First-principles data

Q: What does harmonic transition-state theory on r²SCAN+rVV10//rev-vdW-DF2 give for SiBrCH3(ads) → CH3(ads) + SiBr(ads) on C54-phase TiSi2(111) with Si termination (remark: the same calculation in rev-vdW-DF2 missed its lab check on barriers; a lower minimum than the products' lies just after the saddle)?
A: The log10 of the reverse reaction rate per site in s⁻¹ at unit coverages and 300 °C is 3.9.

Task: estimate the harmonic transition-state theory on RPBE//rev-vdW-DF2 result for the reaction HCOOH* → HCO* + OH* on Ru(0001) precovered with 1.3 (EtCp) per nm² (1.59 nm² cell) (remark: an adsorbed state may be short-lived).
Answer: log10 of the reverse reaction rate per site in s⁻¹ at unit coverages and 300 °C 6.6